compound	symmetry	theory	result
Y2O2ClI	P4mm	DFT-r2SCAN	lowest zone-centre optic mode frequency (negative when imaginary) 64.15 1/cm; average κL at 300 K 3.318 W/(m·K); κL perpendicular to c at 300 K 4.763 W/(m·K); κL along the c axis at 300 K 0.428 W/(m·K); mean κ_lat of the monoisotopic crystal at T = 300 K 3.326 W/(m·K)
Ba2InO3Cl	P4/nmm, #129	r2SCAN+D3(BJ)	lowest zone-centre optic mode frequency (negative when imaginary) 40.57 1/cm; average high-frequency dielectric constant 3.834; n∞ (orientational average) 1.958; linear birefringence (e-ray index minus o-ray index) -0.015